First-principles data

MS2 run on monoclinic TlGe3SbTe5 (No. 8), Sb(Te)[0] (site 1 of 5), 30-atom supercell, elemental reference states (remark: doubtful: it includes the strain energy of another functional's geometry) finished: ΔE_f = 0.8 eV
MACE-MPA-0 (machine-learned potential) run on tetragonal MgPt2Al (No. 123), V(Al)[0], 32-atom supercell, elemental reference states finished: ΔE_f = 2.1 eV
r2SCAN run on trigonal AlB7P6As2 (No. 156), B(i)[0], 48-atom supercell, elemental reference states finished: ΔE_f = 0.9 eV
rev-vdW-DF2 run on tetragonal MgPd5Ga (No. 123), Mg(Pd)[0] (12-fold site), 28-atom supercell, elemental reference states (remark: doubtful: it includes the strain energy of another functional's geometry) finished: ΔE_f = -1.0 eV
r2SCAN run on Nb5WC3 (P3m1), neutral Nb-on-W antisite, 36-atom cell, from the pure elements finished: ΔE_f = -0.9 eV
PBEsol run on Si2Se, Si(Se)[0] in a sheet, 24-atom supercell, Se-rich conditions finished: ΔE_f = 2.1 eV
MACE-MPA-0 (machine-learned potential) run on Zr2Ir2NiCuAl2 (P-4m2), neutral Ni-on-Al antisite, 32-atom cell, from the pure elements finished: ΔE_f = 1.4 eV
HSE06 run on Zr8N2O (C2/m), neutral N vacancy, 33-atom cell, from the pure elements (remark: doubtful: it includes the strain energy of another functional's geometry) finished: ΔE_f = 4.4 eV
PBEsol run on tetragonal GeSiO4 (No. 113), O(i)[0], 24-atom supercell, elemental reference states finished: ΔE_f = 4.1 eV
PET-OMat-S (machine-learned potential) run on NbCoGe (F-43m), neutral Nb vacancy, 48-atom cell, from the pure elements finished: ΔE_f = 3.7 eV
HSE06 run on monoclinic Ba2VS4 (No. 11), Va(S)[0] (site 2 of 3), 28-atom supercell, elemental reference states (remark: doubtful: it includes the strain energy of another functional's geometry) finished: ΔE_f = 3.0 eV
r2SCAN+D3(BJ) run on triclinic HfI4 (No. 2), H(i)[0], 30-atom supercell, Hf-rich conditions finished: ΔE_f = 1.8 eV